Calculated properties

r2SCAN+U+rVV10 run on trigonal Bi₃Mn₄O₁₂(NO₃) (space group P312, #149) finished: absolute value of the spin moment μ_S at the Mn site (SOC included) = 2.54 Bohr magnetons